Simulation summary

| compound | space group | functional | result |
|---|---|---|---|
| Cd₂TiO₄ (cadmium titanium oxide) | Fd-3m | the RPA on formation and cohesion (on r²SCAN's orbitals) | E_coh (RPA) 4.41 eV atom⁻¹ |
| BaMg₂S₃ (barium magnesium sulfide) | Immm | the RPA on formation and cohesion (on r²SCAN's orbitals) | E_coh (RPA) 4.08 eV atom⁻¹; RPA energy of formation ΔE_f -1.96 eV atom⁻¹ |
| Hf₄Al₃ intermetallic | P6/mmm | the RPA on formation and cohesion (on r²SCAN's orbitals) | E_coh (RPA) 5.39 eV atom⁻¹; RPA energy of formation ΔE_f -0.38 eV atom⁻¹ |
| Hf₆CoGa₂ intermetallic | P-62m | the RPA on formation and cohesion (on r²SCAN's orbitals) | E_coh (RPA) 5.67 eV atom⁻¹ |
| CuSbS | Pnma | the RPA on formation and cohesion (on r²SCAN's orbitals) | E_coh (RPA) 3.12 eV atom⁻¹; RPA energy of formation ΔE_f -0.21 eV atom⁻¹ |
| Ta₂NbRe intermetallic | Fm-3m | the RPA on formation and cohesion (on r²SCAN's orbitals) | E_coh (RPA) 8.01 eV atom⁻¹; RPA energy of formation ΔE_f -0.264 eV atom⁻¹ |
| hexagonal antiperovskite Ba3SbN | P63/mmc | the RPA on formation and cohesion (on r²SCAN's orbitals) | E_coh (RPA) 3.60 eV atom⁻¹; RPA energy of formation ΔE_f -1.02 eV atom⁻¹ |
| Na4B2O5 | C2/c | the RPA on formation and cohesion (on r²SCAN's orbitals) | E_coh (RPA) 4.82 eV atom⁻¹; RPA energy of formation ΔE_f -2.32 eV atom⁻¹ |